We ran MEAM (force field) on hexagonal diamond Si in P63/mmc and found that its total energy with respect to the diamond structure is 2.55 meV per atom.
We ran PET-OMat-S (machine-learned potential) on bcc Sn in Im-3m and found that its total energy with respect to the diamond structure is 62.75 meV per atom.